Simulation summary

We ran G0W0@ωB97X-D3(BJ)//ωB97X-D3(BJ) on gaseous C6H5Br (name: bromobenzene) and found that its electron binding energy of occupied level 1, numbered downward from the highest with degenerate levels taken together is 9.1 eV, its electron binding energy of occupied level 2, numbered downward from the highest with degenerate levels taken together is 9.6 eV, its electron binding energy of occupied level 3, numbered downward from the highest with degenerate levels taken together is 10.7 eV, its electron binding energy of occupied level 4, numbered downward from the highest with degenerate levels taken together is 11.3 eV, its electron binding energy of occupied level 5, numbered downward from the highest with degenerate levels taken together is 12.4 eV and its electron binding energy of occupied level 6, numbered downward from the highest with degenerate levels taken together is 12.8 eV.

When gaseous TeH(tBu) (name: (tert-butyl)hydridotellurium) is calculated with G0W0@ωB97X-D3(BJ)//ωB97X-D3(BJ), the electron binding energy of occupied level 1, numbered downward from the highest with degenerate levels taken together is 8.0 eV.

When gaseous IrCl3 (name: iridium trichloride) is calculated with G0W0@ωB97X-D3(BJ)//ωB97X-D3(BJ) (remark: not checked against measurements), the electron binding energy of occupied level 1, numbered downward from the highest with degenerate levels taken together is 9.6 eV, the electron binding energy of occupied level 2, numbered downward from the highest with degenerate levels taken together is 9.9 eV, the electron binding energy of occupied level 3, numbered downward from the highest with degenerate levels taken together is 10.2 eV, the electron binding energy of occupied level 4, numbered downward from the highest with degenerate levels taken together is 10.4 eV, the electron binding energy of occupied level 5, numbered downward from the highest with degenerate levels taken together is 10.6 eV and the electron binding energy of occupied level 6, numbered downward from the highest with degenerate levels taken together is 11.5 eV.

We ran G0W0@ωB97X-D3(BJ)//ωB97X-D3(BJ) on gaseous Ru(EtCp)Et(CO)2 (name: dicarbonyl(ethyl)(ethylcyclopentadienyl)ruthenium) (remark: not checked against measurements) and found that its electron binding energy of occupied level 1, numbered downward from the highest with degenerate levels taken together is 8.0 eV, its electron binding energy of occupied level 2, numbered downward from the highest with degenerate levels taken together is 8.2 eV, its electron binding energy of occupied level 3, numbered downward from the highest with degenerate levels taken together is 8.8 eV, its electron binding energy of occupied level 4, numbered downward from the highest with degenerate levels taken together is 9.4 eV, its electron binding energy of occupied level 5, numbered downward from the highest with degenerate levels taken together is 9.7 eV and its electron binding energy of occupied level 6, numbered downward from the highest with degenerate levels taken together is 10.4 eV.

When gaseous Co(allyl)(CO)2 (name: (allyl)dicarbonylcobalt) is calculated with G0W0@ωB97X-D3(BJ)//ωB97X-D3(BJ) (remark: not checked against measurements), the electron binding energy of occupied level 1, numbered downward from the highest with degenerate levels taken together is 7.1 eV, the electron binding energy of occupied level 2, numbered downward from the highest with degenerate levels taken together is 7.7 eV, the electron binding energy of occupied level 3, numbered downward from the highest with degenerate levels taken together is 8.8 eV, the electron binding energy of occupied level 4, numbered downward from the highest with degenerate levels taken together is 9.3 eV, the electron binding energy of occupied level 5, numbered downward from the highest with degenerate levels taken together is 11.6 eV and the electron binding energy of occupied level 6, numbered downward from the highest with degenerate levels taken together is 13.6 eV.

When gaseous YH(OEt)2 (name: diethoxohydridoyttrium) is calculated with G0W0@ωB97X-D3(BJ)//ωB97X-D3(BJ) (remark: not checked against measurements), the electron binding energy of occupied level 1, numbered downward from the highest with degenerate levels taken together is 8.9 eV, the electron binding energy of occupied level 2, numbered downward from the highest with degenerate levels taken together is 10.1 eV, the electron binding energy of occupied level 3, numbered downward from the highest with degenerate levels taken together is 10.4 eV, the electron binding energy of occupied level 4, numbered downward from the highest with degenerate levels taken together is 13.2 eV, the electron binding energy of occupied level 5, numbered downward from the highest with degenerate levels taken together is 13.5 eV and the electron binding energy of occupied level 6, numbered downward from the highest with degenerate levels taken together is 14.1 eV.

When gaseous Bi(vinyl) (name: vinylbismuth) is calculated with G0W0@ωB97X-D3(BJ)//ωB97X-D3(BJ) (remark: not checked against measurements), the electron binding energy of occupied level 1, numbered downward from the highest with degenerate levels taken together is 7.8 eV, the electron binding energy of occupied level 2, numbered downward from the highest with degenerate levels taken together is 8.1 eV, the electron binding energy of occupied level 3, numbered downward from the highest with degenerate levels taken together is 9.9 eV, the electron binding energy of occupied level 4, numbered downward from the highest with degenerate levels taken together is 10.2 eV, the electron binding energy of occupied level 5, numbered downward from the highest with degenerate levels taken together is 10.6 eV and the electron binding energy of occupied level 6, numbered downward from the highest with degenerate levels taken together is 13.9 eV.

We ran G0W0@ωB97X-D3(BJ)//ωB97X-D3(BJ) on gaseous HfClBr3 (name: tribromochlorohafnium) (remark: not checked against measurements) and found that its electron binding energy of occupied level 1, numbered downward from the highest with degenerate levels taken together is 11.2 eV, its electron binding energy of occupied level 2, numbered downward from the highest with degenerate levels taken together is 11.9 eV, its electron binding energy of occupied level 3, numbered downward from the highest with degenerate levels taken together is 12.5 eV, its electron binding energy of occupied level 4, numbered downward from the highest with degenerate levels taken together is 12.8 eV, its electron binding energy of occupied level 5, numbered downward from the highest with degenerate levels taken together is 13.0 eV and its electron binding energy of occupied level 6, numbered downward from the highest with degenerate levels taken together is 13.9 eV.